At the PBEsol level, KInS2 in I-4m2 shows an electron effective mass m* of 0.23 mₑ.